{"formula": "ordered Sc0.4In0.2Al0.4N", "sg": "#12", "xc": "PET-OMAD-S (machine-learned potential)", "remark": "without LO-TO splitting", "maximum zone-center phonon frequency (no LO-TO splitting) [1/cm]": 672}